RuGa15Ge4Sb8Te4 (space group Cm) by r2SCAN+rVV10 => shear modulus of elasticity 31 GPa, tensile modulus 78 GPa
alpha-U by r2SCAN meta-GGA => shear modulus of elasticity 122 GPa, tensile modulus 292 GPa; vs lab value: shear modulus 70.3 GPa, Young's modulus 205 GPa (polycrystal, 298 K, γ-extruded)
TiReB (space group Cmcm) by r2SCAN meta-GGA => shear modulus of elasticity 198 GPa, tensile modulus 483 GPa
KFeH4P4O14 (space group P-1) by r2SCAN+rVV10 => shear modulus of elasticity 25 GPa, tensile modulus 63 GPa